LaAlO3 glass, reaction La-O + NH3 → La-NH2 + H-O of one molecule with one La-O bond, at one 2.59 Å bond picked as typical, with the attacked La bonded to 7 O, and the leaving O to 1 Al and 3 La at angles of 92°, 99° and 102° to the bond, with the molecule beside it, before it reacts | r2SCAN+rVV10 (remark: a learned potential made the glass; other bonds change too) | Bader charge of the attacked La: 2.18 e | Bader charge of the leaving O: -1.50 e | Bader charge of the molecule's N: -1.38 e | Bader charge of the transferred H: 0.40 e